DFT results

Compound & Symmetry & Case & Method & Energy relative to the unstrained cell [meV/atom] & Uniaxial stress, positive in tension [GPa] \\
\hline
GaAl2As3 & Imm2, No. 44 & -2.4% uniaxial strain along [100] & GFN1-xTB (tight binding) & 3.378 & -2.049 \\
Hf2ZrTiO8 & Pm, No. 6 & -1.2% uniaxial strain along [001] & PET-OMAD-S+D3(BJ) (machine-learned potential) & 0.549 & -1.384 \\